Sc6Ti20WC26 (Imm2)
functional: r2SCAN
bulk modulus: 233 GPa